Within DFT-HSE06, La2Pd3GeSi4 [P-4m2, No. 115] is found to have a theoretical energy gap of 0.00 eV.

SrMg2Ga6 [Immm, No. 71] was studied in DFT-r2SCAN, where its theoretical energy gap equals 0.00 eV.

KPbHF6 [P1] was studied in DFT-HSE06, where its theoretical energy gap equals 5.23 eV.

Fe3Co2Ga3 [R3m, No. 160] was studied in DFT-r2SCAN, where its theoretical energy gap equals 0.00 eV.

sodium ferrate(V) [P2/c, No. 13] was studied in DFT-HSE06, where its theoretical energy gap equals 2.45 eV.

Within DFT-r2SCAN, Fe3InSnS2 [R-3m] is found to have a theoretical energy gap of 0.00 eV.

KPb2CeSe4 [P2/m] was studied in DFT-HSE06, where its theoretical energy gap equals 1.83 eV.

Tl2AuInBr6 [P1, No. 1] was studied in DFT-HSE06, where its theoretical energy gap equals 2.76 eV.

NiIrVS4 [Imma, No. 74] was studied in DFT-HSE06, where its theoretical energy gap equals 0.36 eV.

Within DFT-HSE06, Na2AmIO6 [R-3, No. 148] is found to have a theoretical energy gap of 2.72 eV.

CaLaMnSnO6 [P1, No. 1] was studied in DFT-HSE06, where its theoretical energy gap equals 2.39 eV.

CsGeH3 [Pnma, No. 62] was studied in DFT-HSE06, where its theoretical energy gap equals 3.41 eV.

Y5Ga2Al [I4/mcm, No. 140] was studied in DFT-r2SCAN, where its theoretical energy gap equals 0.00 eV.

Ta2WSe2S4 [P3m1] was studied in DFT-HSE06, where its theoretical energy gap equals 0.00 eV.

C4N4Te [P2_12_12_1, No. 19] was studied in r²SCAN+rVV10, where its theoretical energy gap equals 1.67 eV.

Within GW (G0W0 from r²SCAN), Sr3ZnO4 [Cmmm, No. 65] is found to have a theoretical energy gap of 4.02 eV.

Within DFT-r2SCAN, MgAgAs-type ErPtSb (remark: 4f levels left out) is found to have a theoretical energy gap of 0.34 eV.

FrTlCl2 [R-3m] was studied in DFT-HSE06, where its theoretical energy gap equals 4.20 eV.

K2TbErSe4 [P2/m, No. 10] was studied in r²SCAN+rVV10 (remark: 4f levels left out), where its theoretical energy gap equals 2.23 eV.

Within DFT-HSE06, ZnInAlTe3Se [P1, No. 1] is found to have a theoretical energy gap of 2.04 eV.

LaZrZn2 [P4/mmm] was studied in DFT-r2SCAN, where its theoretical energy gap equals 0.00 eV.

Within DFT-HSE06, CdHPO3 [R-3] is found to have a theoretical energy gap of 5.30 eV.

La6P3SeS2 [C2/m, No. 12] was studied in r²SCAN+rVV10, where its theoretical energy gap equals 0.00 eV.

Within DFT-r2SCAN, Nb4CoNi [I422, No. 97] is found to have a theoretical energy gap of 0.00 eV.

Within DFT-r2SCAN, La2Ag3Ga4Al [P-4m2, No. 115] is found to have a theoretical energy gap of 0.00 eV.

Sr2InSbS5 [Cmc2_1, No. 36] was studied in DFT-HSE06, where its theoretical energy gap equals 1.91 eV.

Sr8PdGe2 [C2/m] was studied in DFT-r2SCAN, where its theoretical energy gap equals 0.00 eV.

NaYIn2Br6 [R3] was studied in DFT-HSE06, where its theoretical energy gap equals 4.03 eV.

tetragonal MnCuAs [P4/nmm] was studied in DFT-HSE06, where its theoretical energy gap equals 0.00 eV.

CsKPtBi2 [Pmma, No. 51] was studied in DFT-HSE06, where its theoretical energy gap equals 0.45 eV.

SmCuSn [P63mc] was studied in DFT-HSE06 (remark: 4f levels left out), where its theoretical energy gap equals 0.00 eV.

TaTeBr9 [P2_1/m, No. 11] was studied in DFT-HSE06, where its theoretical energy gap equals 2.76 eV.